Sn<sub>7</sub>Si<sub>5</sub> (space group Pm), neutral Sn on the Si site (Sn<sub>Si</sub>) (site 4 of 5), 24-atom supercell / HSE12s / calculated max. energy gap near E<sub>F</sub>: 0.519 eV / calculated energy gap between occupied and unoccupied states: 0.519 eV